Computed values

FeB (iron monoboride) (#63), (010) face, outermost layer Fe, subsurface B by DFT-r2SCAN → WF 4.43 eV; vs experiment: FeB (Pnma): work function = 3.6 eV
CuLaS2 (#14), nitrogen substituting for sulfur, site 4e, (x, y, z) = (0.09, 0.73, 0.5), μ limit with the lowest defect E_form by r²SCAN with HSE06 band edges (remark: further charges may be stable) → ΔHf (EF = E_VBM + Eg/2) 2.49 eV
CsHg (#2), (010) face, outermost layer Cs, subsurface Hg by DFT-r2SCAN → isotropic part of the surface stress tensor (positive for tension) 0.2 N/m
Sn2P2Se6 (tin selenohypodiphosphate) (#14), small electron polaron by r²SCAN+rVV10 (remark: no self-trapped carrier was found) → polaron binding energy 0.00 eV